Computed values

## cubic zirconium nitride, (110) in-plane biaxial strain of +4.5%, no out-of-plane cell relaxation
vdW-DF results
density of states within about 0.2 eV of the Fermi level: 0.386 states/eV per atom
mean Fermi velocity: 8.871 10⁵ m/s
energy relative to the unstrained cell: 77.53 meV/atom
mean in-plane stress, positive in tension: 19.84 GPa

## Al$_{4}$Co$_{2}$MoW (space group Pmm2)
vdW-DF-cx results
remark: not the ground state
density of states within about 0.2 eV of the Fermi level: 0.829 states/eV per atom
spin polarisation near the Fermi level: 4.79 %
largest spin moment on one atom: 0.572 μB